Calculated properties

Crystal, Case, Method, Remark, Mode kinetic energy fraction on N at 1.80 Å from the defect's Si, Mode kinetic energy fraction on the defect Si, Mode kinetic energy fraction on N at 1.79 Å from the defect's Si, Squared amplitude of the normalized mass-weighted eigenvector on a N atom close to the defect
wurtzite gallium nitride, "Si_Ga–V_Ga center, charge -2, C1 symmetry, local vibrational mode: the 3rd highest of 6 found about its light atoms, mainly a stretch of N-Si", r²SCAN, "the defect has a further local mode, which wasn't calculated; may lie within the host's longitudinal optical band", 0.34, 0.13, 0.08, 0.06